{"formula": "silicon strontium yttrium oxide glass (Sr/(Si+Sr+Y) = 0.29, Y/(Si+Sr+Y) = 0.13)", "xc": "DFT-r2SCAN", "remark": "a learned potential made the glass", "static dielectric constant": 8.93}
{"formula": "niobium tantalum titanium oxide glass (Nb0.78Ta0.15Ti0.07O2.465)", "xc": "DFT-r2SCAN", "remark": "a learned potential made the glass", "static dielectric constant": 23.2}